First-principles data

PBEsol gives YNiGe (Pnma) (r2SCAN-relaxed structure, b < a < c) an average Fermi velocity of 3.91 ×10⁵ m/s.
r²SCAN with spin–orbit coupling gives alpha-hafnium metal (after r2SCAN structural relaxation) an average Fermi velocity of 5.00 ×10⁵ m/s.
r²SCAN with spin–orbit coupling gives Pt<sub>5</sub>TlP (P4/mmm) (after r2SCAN structural relaxation) an average Fermi velocity of 6.07 ×10⁵ m/s.
r²SCAN with spin–orbit coupling gives Ti2PbC (P63/mmc) (r2SCAN structure) an average Fermi velocity of 4.89 ×10⁵ m/s.